First-principles data

With r2SCAN+rVV10, we obtain for F2 adsorbed on Si(100)-(2×1) with one NH2 and one H per dimer, all NH2 on the same side of the row (coverage 0.85 per nm², reacted: split into 2 × F (on Si), 1 F-F bond opened) a shortest bond length between an F atom of the adsorbate and an Si atom of the surface of 1.61 Å.

With rev-vdW-DF2, we obtain for atomic F adsorbed on Si-terminated tetragonal MoSi2(112) precovered with 12.1 F per nm² (in-plane cell area 1.24 nm²) (remark: the surface itself rearranges; the layer rearranges into a higher form than its reference, and a lower one may exist; may include a further rebuilding of the surface) a closest F(ads)–Si(surf) contact of 1.60 Å.

Calculations on F2 adsorbed on bare CoSi2(111), ending in a Si-Co-Si trilayer (coverage 0.91 per nm², reacted: split into 2 × F (on Si), 1 F-F bond opened) with vdW-DF2 yield a shortest bond length between an F atom of the adsorbate and an Si atom of the surface of 1.64 Å.